Task: estimate the r2SCAN result for ZnBe3Se4 (space group P63mc).
Answer: magnetic moment 0.00 μ_B/atom

Task: estimate the r2SCAN+rVV10 result for Be2ClF7 (space group #9).
Answer: magnetic moment 0.00 μ_B/atom

Task: estimate the r2SCAN result for Hf3TaPbBi3 (space group R3).
Answer: magnetic moment 0.00 μ_B/atom

Q: What does r2SCAN give for Rh3ZnGa2 (space group P4/mmm)?
A: The magnetic moment is 0.00 μ_B/atom.

Q: What does r2SCAN give for La2CaBaO2F6 (space group #160)?
A: The magnetic moment is 0.00 μ_B/atom.

Task: estimate the r2SCAN result for KLi7(O2)4 (space group P-3m1).
Answer: magnetic moment 0.00 μ_B/atom

Task: estimate the r2SCAN result for Pd2Mn (space group #62).
Answer: magnetic moment 0.00 μ_B/atom

Task: estimate the r2SCAN+U result for WCuBa2O6 (space group #12).
Answer: magnetic moment 0.00 μ_B/atom

Task: estimate the r2SCAN result for La2SrSi2S2 (space group #166).
Answer: magnetic moment 0.00 μ_B/atom

Q: What does HSE06 give for Y4C3 (space group I-43d)?
A: The magnetic moment is 0.00 μ_B/atom.

Task: estimate the r2SCAN result for Zr2HfSrN4 (space group #160).
Answer: magnetic moment 0.00 μ_B/atom

Q: What does HSE06 give for NaLuMg6S8 (space group R3m)?
A: The magnetic moment is 0.00 μ_B/atom.